Simulation summary

Q: What does PBEsol+DMFT give for a (111) surface slab of Ru3V (about 9 Å thick, with nickel in place of the outermost ruthenium)?
A: The largest lasting moment of a d shell in the paramagnet is 0.369 μB, the largest instantaneous moment of a d shell is 1.971 μB and the mass enhancement of the quasiparticles is 1.438.

Q: What does PBEsol+DMFT give for V2Ni2O7 [No. 15] (remark: not the ground state)?
A: The largest lasting moment of a d shell in the paramagnet is 1.838 μB and the largest instantaneous moment of a d shell is 1.889 μB.